- CdInAlO4 (R3m), +4.5% shear strain between [11-20] and [0001]: DFT (PBE) mean distance to the nearest neighbour 2.018 Å, shortest distance from Cd to its first shell of neighbours 2.176 Å, longest distance from Cd to its first shell of neighbours 2.198 Å
- MoPtSe2Te2, two-dimensional crystal, in the unit cell of ZrPtSe2Te2: DFT (PBEsol) calculated band gap 0.0 eV